Calculated properties

* Cr3Ge in Fm-3m, +1% biaxial strain in the (111) plane, other dimensions held: TASK density of states within about 0.2 eV of the Fermi level 0.714 states/eV per atom, mean Fermi velocity 3.073 10⁵ m/s, spin polarisation near the Fermi level 29.66 %, largest spin moment on one atom 3.307 μB
* YPdAl5 in No. 123, under uniaxial strain of +1% in the [100] direction: DFT (r2SCAN) density of states within about 0.2 eV of the Fermi level 0.288 states/eV per atom, energy relative to the unstrained cell 1.030 meV/atom, uniaxial stress, positive in tension 1.805 GPa
* IrCu5 in No. 155, under biaxial strain of -2.25% in the (10-10) plane: HSE12s density of states within about 0.2 eV of the Fermi level 0.269 states/eV per atom, energy relative to the unstrained cell 8.395 meV/atom, mean in-plane stress, positive in tension -4.577 GPa
* Hf3B2N in No. 164, same cell size and shape as Hf3C2N: hybrid DFT (HSE06) density of states within about 0.2 eV of the Fermi level 0.196 states/eV per atom
* silver antimony selenide in No. 166: LDA (VWN) density of states within about 0.2 eV of the Fermi level 0.158 states/eV per atom, mean Fermi velocity 4.922 10⁵ m/s
* Sc3CoPt2 in No. 123, under biaxial strain of -0.75% in the (001) plane: OFR2 density of states within about 0.2 eV of the Fermi level 0.534 states/eV per atom
* Sr2ScAuS6 in Fm-3m: DFT (r2SCAN) density of states within about 0.2 eV of the Fermi level 0.535 states/eV per atom
* RhRu4Ni3 in No. 10: DFT (PBEsol) density of states within about 0.2 eV of the Fermi level 1.340 states/eV per atom, shear modulus (Hill average) 150.0 GPa, Young's modulus (Hill average) 383.7 GPa, Poisson's ratio (Hill average) 0.279, longitudinal speed of sound in a polycrystal 6.548 km/s, transverse speed of sound in a polycrystal 3.627 km/s
* γ''-NbNi3, under uniaxial strain of -1% in the [001] direction: mTASK density of states within about 0.2 eV of the Fermi level 0.369 states/eV per atom, mean Fermi velocity 4.537 10⁵ m/s
* Sr4CaZn in No. 123: WC density of states within about 0.2 eV of the Fermi level 1.183 states/eV per atom
* MoTiSSe3 in No. 6: r2SCAN+rVV10 density of states within about 0.2 eV of the Fermi level 0.552 states/eV per atom
* Ti5Rh4Al in P4/mmm, on the lattice of Ti5Mo4Al: AM05+SOC density of states within about 0.2 eV of the Fermi level 1.397 states/eV per atom
* Pd5SnPb in No. 123, under uniaxial strain of +0.5% in the [001] direction: DFT (PBEsol) density of states within about 0.2 eV of the Fermi level 0.243 states/eV per atom, energy relative to the unstrained cell 0.112 meV/atom, uniaxial stress, positive in tension 0.469 GPa
* V4Zr in I4/m: SG4 density of states within about 0.2 eV of the Fermi level 1.608 states/eV per atom
* SrPd2CdAl in No. 119: DFT (PBEsol) density of states within about 0.2 eV of the Fermi level 0.439 states/eV per atom, shear modulus (Hill average) 20.55 GPa, Young's modulus (Hill average) 56.68 GPa, elastic constant C11 95.76 GPa, elastic constant C12 56.65 GPa, elastic constant C13 74.55 GPa
* Y3CoC4 in No. 12: HSEsol density of states within about 0.2 eV of the Fermi level 0.194 states/eV per atom